Computed values

An O atom (neighbours Ga at 1.83 Å (which has 4 O), Ga at 1.88 Å (5 O), Zn at 2.04 Å (5 O), Ga at 2.13 Å (5 O)) in a-GaZnO (Ga:Zn = 5:1) (defect-free, quenched sample 6, 1 eV broadening, energy scale calibrated to ZnO's measured peak) was studied in r²SCAN with half a core hole (remark: such values missed their lab check; a learned potential made the glass), where its E_onset (O K-edge, σ = 0.25 Mb) equals 533.23 eV, its O K-edge XAS centroid (528–548 eV) equals 539.62 eV, its location of the 1st of 2 maxima in the O K-edge absorption cross-section equals 535.5 eV and its O K-edge XAS peak position (peak 2 of 2) equals 540.9 eV.